Calculated properties

crystal; symmetry; functional; result
Sr2MgWO6; P2_1/c; r²SCAN + spin-orbit coupling; "hole-band spin splitting 0.00 meV; valence-band spin-splitting constant 0.00 eV Å; spin-splitting energy ΔE (CB) 0.00 meV; conduction-band spin-splitting coefficient α 0.00 eV Å"
C16H19NO3S; P1; r²SCAN + spin-orbit coupling; "hole-band spin splitting 0.00 meV; spin-splitting energy ΔE (CB) 0.00 meV"
C7H12O4; C2; r²SCAN + spin-orbit coupling; "hole-band spin splitting 0.00 meV; spin-splitting energy ΔE (CB) 0.00 meV"
KMgRhF6; Imma; r²SCAN + spin-orbit coupling; "hole-band spin splitting 0.00 meV; valence-band spin-splitting constant 0.00 eV Å; spin-splitting energy ΔE (CB) 0.00 meV; conduction-band spin-splitting coefficient α 0.00 eV Å"
Cs2LiGaP2; Ibam; r²SCAN + spin-orbit coupling; "hole-band spin splitting 0.00 meV; valence-band spin-splitting constant 0.00 eV Å; spin-splitting energy ΔE (CB) 0.00 meV; conduction-band spin-splitting coefficient α 0.00 eV Å"
C11H12N2O; P2_1; r²SCAN + spin-orbit coupling; "hole-band spin splitting 0.00 meV; spin-splitting energy ΔE (CB) 0.00 meV"
RbMgAlSb2; C2/m; r²SCAN + spin-orbit coupling; "hole-band spin splitting 0.00 meV; valence-band spin-splitting constant 0.00 eV Å; spin-splitting energy ΔE (CB) 0.00 meV; conduction-band spin-splitting coefficient α 0.00 eV Å"
SnH5C2PO3; Cc; r²SCAN + spin-orbit coupling; "hole-band spin splitting 2 meV; spin-splitting energy ΔE (CB) 10 meV"